Computed values

orthorhombic Y4Ge5Si2 (C222_1) / r2SCAN / mass density 5.63 g/cm³ / energy above the lowest-energy combination of other phases 16 meV per atom / E_coh 4.84 eV per atom / Fermi-level density of states 0.25 per eV per atom